Within HISS, interstitial oxygen in low-density amorphous InGaZnO4 (5.24 g/cm³) (remark: a learned potential made the glass; not checked against measurements, and a related check on crystals missed) is found to have a std. dev. of the charge-state transition level ε(0/-2) over sites of 0.22 eV and a σ[ε(0/-2) − EV] over sites of 0.23 eV.

an H-occupied O vacancy in amorphous Ga-Zn oxide with Ga:Zn = 1:5 was studied in r²SCAN (remark: a learned potential made the glass; not checked against measurements; the RPA puts such levels lower in energy; some of its traps are shallow in r2SCAN, and may ionise in a larger cell), where its std. dev. of the charge-state transition level ε(+1/-1) over sites equals 0.22 eV and its standard deviation of the (+1/-1) charge transition level over sites, after any downhill hop in each charge state equals 0.22 eV.

Within HSE06, an O vacancy holding two H in amorphous In-Ga-Zn oxide (In:Ga:Zn = 2:3:1) (remark: a learned potential made the glass; not checked against measurements; the RPA puts such levels lower in energy) is found to have a std. dev. of the charge-state transition level ε(+2/0) over sites of 0.16 eV and a standard deviation of the (+2/0) charge transition level over sites, after any downhill hop in each charge state of 0.21 eV.

Within HSE06, interstitial H in amorphous Ga-Zn oxide (Ga:Zn = 1:2) (remark: a learned potential made the glass; not checked against measurements; the RPA puts such levels lower in energy; some of its traps are shallow in r2SCAN, and may ionise in a larger cell) is found to have a std. dev. of the charge-state transition level ε(+1/-1) over sites of 0.16 eV and a standard deviation of the (+1/-1) charge transition level over sites, after any downhill hop in each charge state of 0.17 eV.